Crystal, System, Method, Remark, Defect-induced initial-state Si 2p core-level shift for one atom 3.2 Å from the defect center [eV]
slab of GaN with Si3N4-covered polar faces, "N dangling bond (backed by two Si and one Ga) (charge 0; spin moment 1 μB; 1.1 Å into the amorphous Si3N4 from the interface at the Ga face (0001) of GaN; nearest its centre are N at 0.0 Å, Si at 1.8 Å and Si at 1.8 Å) in a stack", PBEsol on HSE06 geometries, atoms' shifts narrowly missed their lab check; one small model of the interface, 0.09